Computed values

compound, symmetry, system, functional, remark, result
glassy InGaZnO₄, -, "In atom (bonded to 6 O; 3.94 Å from the defect) at an O vacancy holding one H (charge +1; as H on metal; the missing O was bonded to 1 In and 3 Zn; nearest metals Zn at 1.9 Å, Zn at 2.0 Å, In at 2.0 Å, Zn at 2.8 Å and Zn at 3.3 Å)", DFT (r2SCAN), "not checked against measurements; a learned potential made the glass; includes a lasting rearrangement of the glass; without the cell's charged background, about 0.2 eV higher per unit of positive charge; with the core hole its sign may differ", initial-state chemical shift of the In 1s binding energy from its mean in the defect-free film -0.29 eV; initial-state In 1s core-level shift (CLS) from the same atom's binding energy in the pristine structure -0.06 eV
ZnO, -, "P_{O}, charge -1, defect conc. 1E20 cm-3, w/o free-carrier scattering", PBEsol (partly with r2SCAN force constants) + T-matrix and Boltzmann transport, the same calculation in r2SCAN missed its lab check on dopants that give free carriers; the defect's scattering is probably a little low; the change in the bonds probably reaches beyond the atoms calculated; the longest shear waves are probably too slow, average phonon-defect scattering rate at 0.5 THz due to force-constant changes only 0.042 ns⁻¹; average phonon-defect scattering rate at 1 THz due to force-constant changes only 0.69 ns⁻¹
HNEt2 adsorbed on α-cristobalite SiO2(101) with 4.9 single silanols per nm², -, "coverage 0.61 per nm², reacted: C4H12N (with H from the surface, unbound)", r2SCAN+rVV10, this method missed its lab check; other products may be lower, reactive adsorption energy relative to the gas-phase molecule (negative = exothermic) -1.07 eV
4H-SiC (P63mc) with Sb on 2.78% of the Si sites (1.3×10²¹ cm⁻³), -, "periodic array of neutral dopants, site beside 4 C (quasi-cubic), at the undoped r2SCAN lattice, site symmetry 3m, no spin-orbit coupling", DFT (r2SCAN), "the same calculation in HSE06 missed its lab check; another form is close in energy, and other methods may prefer it", rigid-band optical mass m*_opt along c of the undoped crystal at matched electron density 0.694 mₑ; optical mass tensor component normal to c for undoped host bands rigidly filled to the same electron density 0.376 mₑ
NiSi2, Fm-3m, "free-standing 0.86 nm diameter [100] nanowire, 24 atoms per repeat, as Ni8Si16, 300 K, current along the wire", RPBE on rescaled r2SCAN geometries, "not checked against measurements; run without spin, though it may be magnetic", Sharvin conductance 6.16 G₀; Sharvin conductance per unit area 0.795 ×10¹⁵ S/m²; ballistic conductance per unit area relative to bulk 1.40; CRTA conductivity divided by the bulk value at identical τ 0.697
In-Zn-O in the amorphous phase (In:Zn at. ratio 2:1), -, "O atom (bonded to 2 In and 1 Zn; 2.90 Å from the defect) at an O vacancy holding one H (charge +1; as H on metal; the missing O was bonded to 4 In; nearest metals In at 2.1 Å, In at 2.2 Å, In at 2.6 Å, In at 3.0 Å and In at 3.5 Å)", DFT (r2SCAN), "not checked against measurements; a learned potential made the glass; without the cell's charged background, about 0.2 eV higher per unit of positive charge; with the core hole its sign may differ", initial-state chemical shift of the O 1s binding energy from its mean in the defect-free film -0.23 eV; initial-state O 1s core-level shift (CLS) from the same atom's binding energy in the pristine structure 0.23 eV
amorphous-state AlOF, -, "reaction Al* + F* + Sn(acac)2(g) → Al(acac)* + SnF(acac)(g) at a top Al atom (originally bonded to 4 F and 2 O), rebuilt surface geometry, in-plane cell area 1.39 nm²", rev-vdW-DF2//r2SCAN+rVV10, not checked against measurements; one site of one small amorphous model, ligand-uptake reaction energy -1.13 eV
Cu₂O(100) with 5.6 bridging OH per 100 Å² (model for the native oxide on copper), -, "reaction O-H* + Ru(EtCp)(dmpd) → O-Ru(EtCp)* + Hdmpd (Ru(EtCp)(dmpd) = (2,4-dimethylpentadienyl)(ethylcyclopentadienyl)ruthenium), slab cell with a surface area of 1.43 nm²", r2SCAN+rVV10, this method missed its lab check on barriers; crowded by its periodic images; the saddle may be that of another motion, barrier height measured from the adsorbed state 1.18 eV
gaseous ZrCl4, -, name: zirconium tetrachloride, CCSD(T)//ωB97X-D3(BJ), not checked against measurements, first adiabatic ionization energy 11.40 eV; vertical electron affinity EA_v 0.96 eV; AEA 1.57 eV; anion VDE 2.19 eV
HNEtMe adsorbed on bare Co(0001), -, molecularly adsorbed at 1.19 per nm², rev-vdW-DF2, the same calculation in r2SCAN+rVV10 missed its lab check, adsorbate binding energy E_b (more negative = stronger binding) -1.10 eV
the gas-phase reaction Ag(NEtMe) → AgH + MeN=CHMe, -, -, CCSD(T)//PBE0-D3(BJ), not checked against measurements, ΔH_rxn at 298 K 26.7 kJ mol⁻¹
amorphous Si₃N₄ with 4.3 NH₂ and 4.3 NH per 100 Å² of surface, -, "reaction [C5H7O2]* + Ru(tmm)(CO)3 → [C5H7O2]Ru(tmm)(CO)2* + CO (Ru(tmm)(CO)3 = tricarbonyl(trimethylenemethane)ruthenium) at a full inhibitor layer of acetylacetone (enol) (bound by Hacac + NH2* → C5H7O2* + NH3; 3.4 per nm²), less one molecule per cell,, slab cell with a surface area of 1.16 nm²", r2SCAN+rVV10, an unconfirmed saddle; one patch of a glass that a learned potential made; the slab has a lower form, Bader charge of the reacting O atom at the transition state -1.18 e; Bader charge of the reacting Ru atom at the transition state 0.89 e; Bader charge of the reacting C atom at the transition state 1.15 e
isolated neutral Sc–Rh diatomic system, -, "lowest potential curve found, separated-atom asymptote set to zero", scalar-relativistic r2SCAN, not checked against measurements, potential energy of interaction with the atoms 0.25 Å apart 9780.9 eV; potential energy of interaction with the atoms 0.3 Å apart 6519.5 eV; potential energy of interaction with the atoms 0.35 Å apart 4377.0 eV; potential energy of interaction with the atoms 0.4 Å apart 3050.7 eV; potential energy of interaction with the atoms 0.45 Å apart 2196.2 eV; potential energy of interaction with the atoms 0.5 Å apart 1619.2 eV
nitrogen substituting for oxygen in amorphous indium gallium zinc oxide (In:Ga:Zn = 10:1:1), -, -, DD-PBE0, "a learned potential made the glass; not checked against measurements, and a related check on crystals missed", standard deviation of the (+1/-1) charge transition level over sites 0.28 eV; std. dev. among sites of the +1/-1 transition energy level w.r.t. the VBM 0.29 eV
wz-AlN with a cation-site Y concentration of 8.33%, -, "(0001) film, biaxial strain ε = +2%, one Al₄₄Y₄N₄₈ quasirandom cell, no domain walls", r2SCAN+rVV10, -, "e33 (clamped-ion) -0.35 C m⁻²; e33^int 2.45 C m⁻²; elastic stiffness coefficient C33, clamped-ion contribution 404 GPa"
"HfO₂(-111) (monoclinic phase, bare surface)", -, "ligand transfer O* + NbF5 → O-NbF4* + F*, which hands F to a top Hf atom (originally bonded to 6 O), A = 1.31 nm² per surface cell", transition-state theory on HSE06-D3(BJ)//r2SCAN+rVV10, not checked against measurements; a higher saddle may lie on the way, "log10 k_ads→TS (s⁻¹) at 150 °C, adsorbed state as reactant 6.9; log10 k_ads→TS (s⁻¹) at 250 °C, adsorbed state as reactant 8.0; log10 k_ads→TS (s⁻¹) at 350 °C, adsorbed state as reactant 8.7"
Cu, Fm-3m, "kink in the B step (close-packed, with a triangular microfacet) on the (111) surface, unreconstructed, from the vicinal (17 19 9) surface with kinks 11.4 Å apart and terraces 7.3 Å wide", r2SCAN+rVV10 on rescaled PBEsol geometries, this method missed its lab check; not converged with the slab's thickness or the k-mesh, kink energy 148 meV; inverse linear density of thermal kinks estimated at 25 °C with no kink–kink interaction 40 nm; inverse linear density of thermal kinks estimated at 200 °C with no kink–kink interaction 5.0 nm; inverse linear density of thermal kinks estimated at 400 °C with no kink–kink interaction 1.9 nm
hydrogenated amorphous silicon carbonitride (SiCN:H) with 39% H (modelled as Si36N22C28H54), -, "reaction Si-N + H2O → Si-OH + H-N of one molecule with one Si-N bond, at one 1.72 Å bond picked as typical, with the attacked Si bonded to 3 N and 1 C, and the leaving N to 1 H and 2 Si at angles of 118° and 128° to the bond", rev-vdW-DF2 on r2SCAN+rVV10 geometries, "barely checked against measurements; the glass is a bond-switching model; other bonds change too; probably about 0.2 eV too low, to judge by coupled cluster on molecules; leaves out any barrier to the bond's final parting", ΔE‡ (relative to the separated gas molecule and glass) 1.67 eV; energy barrier relative to the most stable pre-reaction complex at the bond 1.90 eV
AlN, -, "Si_{N}, ground-state configuration in each charge state", DFT (r2SCAN), not checked against measurements, "minimum principal component of the elastic dipole tensor for q = 0 (positive = expansive) 19.8 eV; intermediate eigenvalue of the elastic dipole tensor in charge state 0 (positive for lattice expansion) 25.1 eV; elastic dipole tensor, max. principal value (q = 0, > 0 for expansion) 26.5 eV"
gaseous LaCl3(OMe2)⁺, -, "doublet, cation of: trichloro(dimethyl ether)lanthanum", ωB97X-D3(BJ), -, highest Hirshfeld spin population among the chlorine atoms 0.51; Hirshfeld spin population on the dimethyl ether ligand 0.00
bixbyite In2O3, Ia-3, "Zn on In's site next to a vacancy of In, charge -1, spin 1/2, on the In site with 6 O at a mean 2.18 Å and the In site with 6 O at a mean 2.19 Å, about C1 symmetry, nucleus: O with 4 In at 2.16 to 2.26 Å, 3.62 Å from the atom with the most spin", r2SCAN on HSE06 geometries, -, ¹⁷O NQCC -1.11 MHz; atomic spin population (Voronoi partitioning) 0.018 electrons
Si(110) slab with the remaining surface sites capped by H atoms, -, "reaction SiCl3* + H* → SiCl2* + HCl(g) (elimination from an adsorbed fragment; the group's Cl leaves with the other site's H, and its Si atom bonds to that site) at two bonded surface atoms (Ge-SiCl3 and Ge-H), lateral cell size 1.25 nm²", HSE06-D3(BJ)//r2SCAN+rVV10 with a CCSD(T) cluster correction, not checked against measurements; the saddle may be that of another motion, "activation energy 2.84 eV; reverse activation barrier E_a,r with respect to the adsorbed products 0.59 eV"
atomic Cl adsorbed on Si-terminated C54-TiSi2(111), -, -, rev-vdW-DF2, -, shortest Cl–Si bond length between adsorbate and surface 2.21 Å; shortest Cl–Ti bond length between adsorbate and surface 2.71 Å
"missing O atom with F added, near the boundary of amorphous Al₂O₃ on amorphous InGaZnO₄", -, at a depth of 1.4 Å in amorphous Al₂O₃ from interface 2, DFT (r2SCAN), one site in one model; a nearby site is lower; a lower state of another sort isn't counted; a lower structure may be missing; not checked against measurements, "passivation reaction energy referenced to F₂ molecules, with the Fermi level at mid-gap of amorphous InGaZnO₄ (negative = exothermic) -4.01 eV; passivation reaction energy with HF as source and 1/2 H₂ as by-product, E_F at mid-gap of amorphous InGaZnO₄ (negative if exothermic) -1.19 eV"
TiC, Fm-3m, "Zn in solid solution, chemical potentials bounded by the elemental phases or spontaneous vacancy formation, competing compounds not considered", optB86b-vdW on r2SCAN geometries, the same calculation in r2SCAN missed its lab check, "Ti-rich equilibrium activation enthalpy of diffusion via V_C, with its most stable site as the zero of energy 2.76 eV; equilibrium E_a for C-vacancy-assisted diffusion from the ground-state site, C-rich 3.62 eV"
isolated Sn atom on free-standing monolayer 1H-MoS₂ with one Nb-for-Mo substitution, -, -, HSE06+rVV10 on r2SCAN+rVV10 geometries, the same calculation in r2SCAN+rVV10 missed its lab check, "E_ads at the most favorable site, referenced to the isolated atom, positive for binding 2.86 eV; penetration transition-state energy vs. free atom 3.41 eV; energy at the most stable site relative to an adatom on the pristine sheet -1.70 eV; ΔE_TS for passing through the sheet (ref. adatom on pristine sheet) 4.56 eV"
amorphous Al₂O₃ with 7.2×10¹⁴ OH/cm², -, "reaction O-H* + MoO2Cl2 → O-MoO2Cl* + HCl at a full inhibitor layer of butyltrihydroxysilane (bound by Si(nBu)(OH)3 + OH* → SiC4H11O3* + H2O; 3.6 per nm²), less one molecule per cell,, cell footprint 1.11 nm², gas pressure set to 10 Pa", transition-state theory on optB88-vdW//r2SCAN+rVV10, not checked against measurements; an unconfirmed saddle; one patch of a glass that a learned potential made; the slab has a lower form; with estimated vibrations, "Arrhenius activation energy of the reaction from the adsorbed state at 400 °C 0.27 eV; log10 k_fwd (k_fwd in s⁻¹, adsorbed reactant) at 400 °C 11.2; log10(k_−1/s⁻¹) for the reverse step at 400 °C 11.6; log10 of the reaction probability at 400 °C -0.1"
"Ca-substituted polar orthorhombic ZrO₂ with Ca on 3.12% of cation sites, having compensating vacancies on 1.56% and uncompensated vacancies on 3.12% of its O sites", -, "zero external stress, one Zr₃₁CaO₆₁ SQS supercell, one domain, index 1 for the long axis and 3 for the polar axis, pointing along P relative to fluorite", DFT (LDA), not checked against measurements, "piezoelectric strain coefficient d33 -6.0 pm/V; piezoelectric strain coefficient d31 2.4 pm/V; piezoelectric strain coefficient d32 -3.3 pm/V; piezoelectric strain coefficient d15 -0.2 pm/V; piezoelectric strain coefficient d24 10.0 pm/V; d33,f piezo coefficient of a clamped thin film (c-axis direction) -6.24 pm/V"
CH₂CN adsorbed on the Ni/Si-terminated NiSi(111) surface, -, -, rev-vdW-DF2, -, shortest C–Ni bond length between adsorbate and surface 2.11 Å; shortest C–Si bond length between adsorbate and surface 1.92 Å; shortest N–Si bond length between adsorbate and surface 1.78 Å; C–H bond distance in the adsorbate 1.09 Å; C–C bond length in the adsorbate 1.40 Å; C–N bond distance in the adsorbate 1.42 Å
the reaction Al(CH3)* + H* → Al* + CH4* on Al-terminated RuAl(100), -, -, harmonic transition-state theory on RPBE//rev-vdW-DF2, -, "log10 k_b (s⁻¹ per site, unit coverages) at 300 °C -4.5"
gas-phase dissociative electron attachment e⁻ + Mo(EtCp)2H → Mo(EtCp)2⁻ + H, -, -, ωB97M-V//ωB97X-D3(BJ), not checked against measurements, thermodynamic threshold energy at 0 K 2.17 eV
wurtzite AlN with Ca on 16.7% of the cation sites and Ge on 16.7% of the cation sites, -, "stress-free, one quasi-random Al32Ca8Ge8N48 cell", r2SCAN+rVV10, this method missed its lab check, piezoelectric coupling coefficient k_t^2 4.7 %